| formula | symmetry | system | theory | remark | result |
|---|---|---|---|---|---|
| amorphous InGaZnO$_4$ | - | O vacancy (charge +1; the missing O was bonded to 1 In and 3 Zn; nearest metals Zn at 1.9 Å, Zn at 2.1 Å, In at 2.1 Å, Zn at 2.5 Å and Ga at 3.3 Å) | LAK on r²SCAN geometries | not checked against measurements; a learned potential made the glass; it may ionize in a larger cell; this form is never the stable one in HSE06 | overall ESR hyperfine broadening from In, Ga and H nuclei (standard deviation σ) 222.9 mT; standard deviation σ of the entire In, Ga and H hyperfine pattern in ESR after removing the nucleus with the largest contribution 21.8 mT; spin delocalization (participation ratio, fraction of the ~170-atom cell) 0.071 |
| an isolated pair of neutral Zr and Os atoms | - | lowest electronic state found, relative to the separate atoms | scalar-relativistic MP2 | not checked against measurements; lacks spin-orbit coupling, which matters here | interaction energy at a separation of 1.1 Å 131.3 eV; interaction energy at a separation of 1.2 Å 76.53 eV |
| CH$_3$O* dissociation to CH$_3$* + O* on the IrAl(110) surface exposing both Al and Ir | - | - | rev-vdW-DF2 | not checked against measurements | reaction energy E$_{rxn}$, non-interacting separate adsorbates -0.27 eV |
| amorphous Si$_{40}$O$_{70}$ (SiOₓ, x = 1.75) | - | reaction Si-O + HF → Si-F + H-O of one molecule with one Si-O bond, one bond picked for low TS energy, r = 1.65 Å, attacked Si coordination: 3 O + 1 Si, leaving O coordination: 2 Si, angle at leaving atom: 135° | PBE0-D3(BJ) on r²SCAN+rVV10 geometries | barely checked against measurements; the glass is a bond-switching model; probably about 0.2 eV too low, to judge by coupled cluster on molecules | transition-state energy relative to the gas-phase molecule and pristine glass 0.31 eV; E$_{TS}$ − E(lowest state of the molecule beside the bond) 0.69 eV |
| Ir | #225 | free-standing (111) nanofilm (thickness 1.33 nm), 6 monolayers, 300 K, transport along [10$\bar{1}$] | RPBE on rescaled r²SCAN geometries | not checked against measurements | Sharvin conductance per width G$_{Sh}$/W at a Fermi-level offset of -0.2 eV 31.6 G₀/nm; Sharvin conductance per width G$_{Sh}$/W at a Fermi-level offset of -0.1 eV 31.3 G₀/nm; Sharvin conductance per width G$_{Sh}$/W at a Fermi-level offset of +0.1 eV 31.3 G₀/nm; Sharvin conductance per width G$_{Sh}$/W at a Fermi-level offset of +0.2 eV 29.0 G₀/nm |
| SiOCH, modeled as methylated amorphous SiO$_2$ with 2.8 Si-CH$_3$ and 1.4 OH per nm² | - | BCl3 adsorbed, 1.45 nm² supercell, gas pressure 10 Pa | transition-state theory on ωB97M-V//r²SCAN+rVV10 | not checked against measurements; one patch of a glass that a learned potential made; the slab may have a lower form | log10 θ$_{mol}$,eq (fractional, non-reactive) at 250 °C -8.5 |
| gaseous HfF4(NMe3) | - | name: tetrafluoro(trimethylamine)hafnium | ωB97M-V//ωB97X-D3(BJ) | - | N 2p weight in the hole orbital created by vertical ionization 55 %; H 1s weight in the hole orbital created by vertical ionization 20 %; C 2p weight in the hole orbital created by vertical ionization 10 %; F 2p weight in the hole orbital created by vertical ionization 6 %; hole-orbital RMS radius (vertical ionisation) 1.8 angstrom |
| (Zn, Mo) co-doped layered hexagonal AlN with 12.5% Zn and 4.17% Mo on the cation sites, layers held flat | - | zero stress, one Al$_{40}$Zn$_6$Mo$_2$N$_{48}$ special quasirandom structure (SQS) | HSE06 on r²SCAN+rVV10 geometries | not checked against measurements | ΔE$_v$ relative to wurtzite (anion alignment) 0.70 eV; lowest unoccupied level relative to that of the wurtzite phase, aligned at the anions 0.00 eV |
| amorphous In-Zn oxide (In:Zn = 1:3) | - | O atom (bonded to 1 In and 3 Zn; 3.64 Å from the defect) at interstitial H (charge -1; as a hydroxyl; nearest metals Zn at 2.3 Å, Zn at 2.4 Å, Zn at 2.5 Å, Zn at 2.7 Å and Zn at 2.9 Å) | r2SCAN | not checked against measurements; a learned potential made the glass; it may ionize in a larger cell; metals trap two of the electrons, and in HSE06 such forms are almost never as stable as charge +1; includes a lasting rearrangement of the glass; without the cell's charged background, about 0.2 eV higher per unit of positive charge; with the core hole its sign may differ | O 1s binding energy shift without final-state effects, relative to the O average in the defect-free film -0.04 eV; initial-state contribution to the O 1s binding energy shift, referenced to the same atom with no defect present -0.01 eV |
| monoclinic Ga$_2$O$_3$ | - | Fe$_\text{Ga}$ defect, charge 0, spin 5/2, on the Ga site with 6 O at a mean 2.00 Å, about Cs symmetry, nucleus: O with 2 Ga at 1.83 to 1.95 Å and 1 Fe at 1.96 Å, 1.96 Å from the atom with the most spin, mean of 2 alike | HSE06 | - | isotropic part of the ¹⁷O hyperfine tensor -13.3 MHz; A$_{dip}$(¹⁷O) (A∥ = A$_{iso}$ + 2A_dip) -2.55 MHz; ¹⁷O quadrupole coupling constant 4.38 MHz; η$_{EFG}$ 0.69; spin density integrated over the atom's Voronoi cell 0.136 electrons; PAW-sphere s spin population of the atom 0.008 electrons |
| β-phase Si$_3$N$_4$ (0001) surface functionalized with NH$_2$ at 6.0 groups/nm² and NH at 6.0 groups/nm² | - | etch step (*N)2(*NH)SiBr + HF(g) + H2O(g) → (*N)2(*NH)SiF + HBr(g) + H2O(g) (HF replacing Br, with H2O as the proton's relay), 1.50 nm² slab model | rev-vdW-DF2//r²SCAN+rVV10 | not checked against measurements | total binding energy of the two coadsorbed reactants relative to the free molecules and surface (negative if bound) -1.14 eV; relative energy of the separated products (separated reactants = 0) -0.49 eV; E(adsorbed products) − E(separated reactants) -1.24 eV; energy to remove the two co-adsorbed product molecules to the gas phase 0.75 eV |
| Mo(110), with half a layer of O in threefold hollows (2×1) | - | C atom (in C4H10AlO; bonded to 3 H and C; one of 2 alike) of reacted AlMe2(OiPr) (split into C4H10AlO (on Mo and O) and CH3 (on Mo)), coverage 0.89 per nm² | PBEsol ΔSCF on r²SCAN+rVV10 geometries | not checked against measurements; other products may be lower; the hole is probably overscreened in this small cell | core-level C 1s binding-energy shift (relative to C bonded to 3 H and C in gaseous AlMe2(OiPr), after adding the adsorbate-free surface's work function) -0.05 eV |
| gaseous HiPr-amd | - | 10 Pa in 100 Pa of N2, HiPr-amd: N,N'-diisopropylacetamidine | unimolecular rate theory on ωB97M-V//PBE0-D3(BJ) | this method missed its lab check on main-group rates; faster routes may be missing | base-10 logarithm of the total one-step unimolecular dissociation rate in s⁻¹ at 100 °C -19.8; base-10 logarithm of the total one-step unimolecular dissociation rate in s⁻¹ at 200 °C -12.9; base-10 logarithm of the total one-step unimolecular dissociation rate in s⁻¹ at 300 °C -8.1; base-10 logarithm of the total one-step unimolecular dissociation rate in s⁻¹ at 400 °C -4.1; temperature at which the total single-step unimolecular decomposition rate constant reaches 0.01 s⁻¹ 465 °C |
| amorphous In-Ga-Zn oxide (In:Ga:Zn = 1:1:4) | - | Ga atom (bonded to 5 O; 3.89 Å from the defect) at an O vacancy holding one H (charge -1; as H on metal; the missing O was bonded to 1 In and 3 Zn; nearest metals Ga at 1.5 Å, In at 1.8 Å, Zn at 2.5 Å, Zn at 2.6 Å and Zn at 3.3 Å) | r2SCAN | such values missed their lab check; a learned potential made the glass; metals trap two of the electrons, and in HSE06 such forms are almost never as stable as charge +1 | C_Q(⁷¹Ga) -15.6 MHz; quadrupolar asymmetry 0.24 |
| CuAl | #12 | exchange of a host Al atom with a neighboring Al vacancy, Al(2d) → Al(4i), d = 2.88 Å, Δr = (-0.12, 0, -0.5) in fractional coordinates, final site with shortest bond to Cu of 2.50 Å, monoclinic angle β = 125° | r²SCAN + a wind-force scattering model | this method missed its lab check | K (= Z*$_w$·ρ, j ∥ jump direction, negative along the electron flow) -58 uOhm cm |
| ZrTi$_2$Ni$_9$ | #166 | cell and coordinates from the r²SCAN meta-GGA | r²SCAN with spin–orbit coupling + Boltzmann transport with a constant mean free path | not checked against measurements | transverse Lorentz-force magnetoresistance Δρ/ρ (mean over three axes, B × MFP = 100 T nm) 1.1 %; transverse Lorentz-force magnetoresistance Δρ/ρ (mean over three axes, B × MFP = 1000 T nm) 42 %; longitudinal orbital MR ratio [ρ(B) − ρ(0)]/ρ(0) at Bℓ = 100 T nm, three-axis mean 0.41 %; longitudinal orbital MR ratio [ρ(B) − ρ(0)]/ρ(0) at Bℓ = 1000 T nm, three-axis mean 11 % |
| gaseous RhCl(OH) | - | name: chloro(hydroxo)rhodium | binary-encounter-Bethe (BEB) theory on Hartree-Fock orbitals with an ωB97M-V threshold | not checked against measurements; Hartree-Fock's electronic state may differ from DFT's | total cross section for ionization by electron impact at 100 eV 9.57 Å²; total cross section for ionization by electron impact at 200 eV 7.92 Å²; total cross section for ionization by electron impact at 500 eV 4.82 Å²; total cross section for ionization by electron impact at 1000 eV 2.97 Å² |
| amorphous 3:1:2 indium-gallium-zinc oxide | - | Ga atom (bonded to 4 O; 3.84 Å from the defect) at interstitial H (charge +1; as a hydroxyl; nearest metals Zn at 2.5 Å, In at 2.5 Å, Zn at 2.7 Å, In at 2.8 Å and Ga at 3.5 Å) | HSE06 on r²SCAN geometries | such values missed their lab check; a learned potential made the glass; includes a lasting rearrangement of the glass | C_Q(⁷¹Ga) -19.4 MHz |
| polar orthorhombic (Pca21) HfO2 with Ba on 3.12% of the cation sites and compensating vacancies on 1.56% of the O sites | - | clamped to the polar phase's (001) plane at 0% biaxial strain, in its own lowest orientation, one quasi-random Hf31BaO63 cell | PBEsol | not checked against measurements | short lattice constant of the pseudocubic cell 5.020 angstrom; intermediate-length cell edge in the pseudocubic setting 5.069 angstrom; longest pseudocubic lattice constant 5.249 angstrom |
| amorphous 10:1:1 indium-gallium-zinc oxide | - | H atom (neighbours In at 1.78 Å (which has 5 O), In at 1.98 Å (5 O); nearest O at 2.61 and 2.65 Å) at interstitial H (charge -1; as H on metal; nearest metals In at 1.8 Å, In at 2.0 Å, Ga at 3.2 Å, In at 3.3 Å and Zn at 3.5 Å) | HSE06 on r²SCAN geometries | such values missed their lab check, which had only other elements; a learned potential made the glass; usually not the lowest form at this charge | quadrupolar coupling C_Q(²H) 0.071 MHz; quadrupolar asymmetry 0.19 |
| aqueous conversion of [Sb(C2H3O2)(OH)2(H2O)] (seesaw, singlet, ligand bound by 1 carboxyl O) to [Sb(C2H4O2)(OH)3] (seesaw, singlet, ligand bound by 1 carboxyl O, protonated at carboxyl O) | - | balanced by liquid water; ligand, in any protonation state: acetate | LC-ωPBE-D3(BJ)/SMD//B3LYP-D4 with no outer waters | not checked against measurements | standard-state Gibbs free energy change (25 °C) 4.0 kJ mol⁻¹ |
| gas-phase ion-pair formation e⁻ + InMe3(NH3) → InMe3⁻ + NH3⁺ + e⁻ | - | - | CCSD(T)//ωB97X-D3(BJ) | not checked against measurements | 0 K thermochemical limit for the reaction 10.51 eV |
| ZrSi$_2$ | #63 | slip on (010) with slip vector [100], 1.54 Å gap between the atomic planes sheared past each other, b as the long axis and c as the short axis | r2SCAN | - | slip vector magnitude 3.688 angstrom |
| 4-atom In cluster on a free-standing MoS$_2$ monolayer with 1/16 of the top-layer S atoms removed | - | unreacted with the surface | PBEsol | the same calculation in r2SCAN+rVV10 missed its lab check; the flat form isn't level | energy of the heaped or upright form less the flat-lying form 0.39 eV |